Computed values

According to DD-r2SCANH with spin-orbit coupling, pyrochlore yttrium pyrogermanate in Fd-3m, cubic has a difference between the lowest direct and fundamental band gaps (E_dir − Eg) in DD-r2SCANH of 0.09 eV. At the HSE06 level, Ba2TiO4 in P21/c (temperature: 300) shows a lattice contribution to the thermal conductivity at room temperature, maximum over all directions (Boltzmann transport, HSE06) of 1.33 W/m-K, a mean phonon thermal conductivity κph at room temperature for isotopically pure material (Boltzmann transport, HSE06) of 1.10 W/m-K, a Γ_4ph/Γ_total of heat-carrying modes (300 K, BTE, HSE06) of 14.3 %, a phonon mean-free-path at a normalised accumulated thermal conductivity of 0.5 at room temperature (Peierls–Boltzmann equation, HSE06) of 10.7 nm, a BTE-calculated a-axis lattice thermal conductivity κL at room temperature at the HSE06 level of 1.02 W/m-K and a lattice contribution to the thermal conductivity along b at room temperature (Boltzmann transport, HSE06 hybrid functional) of 1.33 W/m-K. According to HSE06, SrAl2GeO6 in R-3, rhombohedral has a theoretical band gap of 6.14 eV. At the HSE06 level, LaZnGa2AlP4O in P63mc, hexagonal shows a magnetic moment per atom of 0.00 μ_B/atom. According to r2SCAN, Pd2CuBe3 in P4/mmm, tetragonal has a magnetic moment per atom of 0.00 μ_B/atom. At the r2SCAN level, Li4UO3NF in Cm shows a formation energy from the elements of -2.46 eV/atom. At the Boltzmann equation in r2SCAN level, ZnBe3Se4 in P-43m shows a relative coherence contribution to the lattice thermal conductivity at room temperature (BTE, r2SCAN) of 0.64 %, a ratio of κL in the most conductive direction to that in the least conductive at room temperature (Boltzmann transport, r²SCAN) of 1.00, a lattice thermal conductivity along the least conductive direction at room temperature (r2SCAN) of 28.8 W/m-K, a r2SCAN BTE mode-averaged phonon linewidth normalized by frequency at room temperature of 0.50 % and a mean κ_lat at room temperature obtained by solving the phonon Boltzmann equation with r2SCAN force constants of 28.81 W/m-K. According to r2SCAN, the (11-24) surface of BiAlTeO6 in P-31c has an E_surf of 1.00 J/m2. According to r2SCAN+rVV10, FeCrO2(OH)2 in R3m has a formation energy from the elements of -1.69 eV/atom. At the optB86b-vdW level, Hf2MoTe2 in I4/mmm shows a depth of the highest occupied state below the vacuum level in an isolated layer of 4.04 eV, a ΔE_vac across an isolated layer of 0.00 eV, a theoretical band gap increase from bulk to freestanding monolayer of 0.00 eV, a total magnetic moment per area of an isolated single layer of 0 μB per nm² and an exfoliation energy of 31.3 meV/Å². According to r2SCAN, Li2ZnAl2(CN2)5 in C222, orthorhombic (gap: own, wavelength: 266, thickness: 500) has a theoretical blueshift of the optical absorption onset from the electronic band gap of 0.84 eV, a theoretical EP at the smallest direct gap of 0.20 eV, a refractive index at a wavelength of 266 nm of 1.90 and an optical anisotropy Δn (266 nm) of 0.795. According to r2SCAN+rVV10, Sb2O3F3 in R32, rhombohedral has an incompressibility of 46 GPa. At the r2SCAN+U level, Mg9HfV3O14 in Pm, monoclinic shows a formation energy from the elements of -2.90 eV/atom. At the r2SCAN+rVV10 level, Sn4Bi3(3 1 0) in I-43d, cubic shows an E_surf of 0.44 J/m2. At the r2SCAN+U level, Pb2TiVO6 in Pmm2, orthorhombic shows a magnetic moment per atom of 0.00 μ_B/atom. At the r2SCAN level, TiNbB4 in P6/mmm, hexagonal shows a minimum over directions of the r2SCAN phonon-limited resistivity ρ at room temperature of 5.79 μΩ·cm, a resistivity anisotropy ρ_max/ρ_min (r2SCAN) of 1.06, a phonon-limited electrical resistivity at 77 K from the Ziman formula of 0.28 μΩ·cm, a r2SCAN relative temperature coefficient of the electron-phonon resistivity, d(ln ρ)/dT, at room temperature of 0.504 % per K, a Drude relaxation time at room temperature (r2SCAN) of 18.0 fs and a Drude plasma frequency calculated with r2SCAN of 6.79 eV.